Compound & System & Theory & Remark & E$_{vac}$(modified) − E$_{vac}$(unmodified), each relative to the potential deep in the slab [eV] \\
\hline
fluorinated anatase TiO2(101), with 5.2 terminal F and 5.2 bridging F per nm², after adsorbing 1.7 HF per nm² & 1.16 nm² cell & HSE06//r²SCAN+rVV10 & a rebuilt layer, which a real surface needn't reach & -0.90 \\
F-exchanged Ge(111):H (one H per top Ge atom) with 2.4 H per nm² converted to F & 1.25 nm² cell & RPBE//r²SCAN+rVV10 & r2SCAN+rVV10 missed its lab check on level shifts & 0.86 \\